DFT results

r2SCAN run on ordered Hf0.5Zr0.5O2 in Pc, pair made of the oxygen vacancy and an aluminum substitutional on hafnium, chemically ordered alloy finished: (+2/+1) defect level above the top of the valence band = 0.01 eV, (+1/0) defect level above the top of the valence band = 3.22 eV, (0/-1) defect level above the top of the valence band = 3.55 eV, (-1/-3) defect level above the top of the valence band = 4.70 eV
r2SCAN run on (110)-oriented γ′-tetranickel nitride surface, terminated by a half-occupied layer of Ni, with Ni2N beneath finished: E_surf = 2.11 J/m2